DFT results

We ran r2SCAN on HSE06 geometries on Ge on Si's site next to N on O's site in α-quartz SiO2 (space group P3221) (charge 0, spin 1/2, about C1 symmetry, nucleus: O with 2 Si at 1.61 Å, 2.67 Å from the atom with the most spin) and found that its eQV_zz/h at the ¹⁷O nucleus is -4.95 MHz and its local spin population from Voronoi analysis is 0.042 electrons. We ran r2SCAN on HSE06 geometries on the P_Al defect in alpha-Al2O3 (charge +1, spin 1/2, about C3 symmetry, nucleus: O with 1 P at 1.64 Å and 3 Al at 1.94 to 2.16 Å, 1.64 Å from the atom with the most spin, mean of 3 alike) (remark: this charge is never the stable one) and found that its eQV_zz/h at the ¹⁷O nucleus is -5.99 MHz and its local spin population from Voronoi analysis is 0.051 electrons. We ran r2SCAN on HSE06 geometries on Cu on Zn's site next to a vacancy of Zn in wurtzite ZnO (space group P63mc) (charge -1, spin 1, about Cs symmetry, nucleus: O with 1 Cu at 1.82 Å and 2 Zn at 1.94 Å, 1.82 Å from the atom with the most spin) and found that its eQV_zz/h at the ¹⁷O nucleus is -3.28 MHz and its local spin population from Voronoi analysis is 0.340 electrons. When the (N_O–N_O) defect complex in beta-Ga2O3 (space group C2/m, no. 12) (charge -1, spin 1/2, on the O site with 3 Ga at a mean 1.87 Å and the O site with 3 Ga at a mean 1.87 Å, about C2h symmetry, nucleus: O with 3 Ga at 1.84 to 1.95 Å, 3.15 Å from the atom with the most spin, mean of 2 alike) is calculated with r2SCAN on HSE06 geometries (remark: this charge is never the stable one), the eQV_zz/h at the ¹⁷O nucleus is 6.45 MHz and the local spin population from Voronoi analysis is 0.011 electrons. When the V_Ge defect in tetragonal GeO2 (charge 0, spin 1, about Cs symmetry, nucleus: O with 3 Ge at 1.85 to 1.94 Å, 3.7 Å from the atom with the most spin, mean of 2 alike) is calculated with r2SCAN on HSE06 geometries (remark: a lower, rearranged state exists; the state is in doubt; the ground state is unsure), the eQV_zz/h at the ¹⁷O nucleus is 7.58 MHz and the local spin population from Voronoi analysis is 0.015 electrons. When the (F_O–N_i) defect complex in monoclinic HfO2 (charge +1, spin 1/2, on the O site with 3 Hf at a mean 2.08 Å, about C1 symmetry, nucleus: O with 3 Hf at 2.04 to 2.14 Å, 2.5 Å from the atom with the most spin) is calculated with PBEsol on HSE06 geometries (remark: this charge is never the stable one; the sign means little, as η is near 1), the eQV_zz/h at the ¹⁷O nucleus is 0.49 MHz. When the La_Zr defect in ordered Hf0.5Zr0.5O2 (space group Pc, no. 7) (polar orthorhombic phase, Hf and Zr in alternate (001) planes, charge +1, spin 1, about C1 symmetry, nucleus: O with 2 Zr at 2.15 to 2.22 Å, 1 Hf at 2.23 Å and 1 O at 2.31 Å, with the most spin) is calculated with r2SCAN on HSE06 geometries (remark: a lower, rearranged state exists; the defect's images may have set the spin's place), the eQV_zz/h at the ¹⁷O nucleus is -8.12 MHz and the local spin population from Voronoi analysis is 0.538 electrons. We ran r2SCAN on HSE06 geometries on the V_O defect in rutile TiO2 (charge +1, spin 1/2, about Cs symmetry, nucleus: O with 3 Ti at 1.87 to 2.05 Å, 2.05 Å from the atom with the most spin) (remark: the defect's images may have set the spin's place; its structure isn't quite that of the measured centre) and found that its eQV_zz/h at the ¹⁷O nucleus is 1.65 MHz and its local spin population from Voronoi analysis is 0.010 electrons.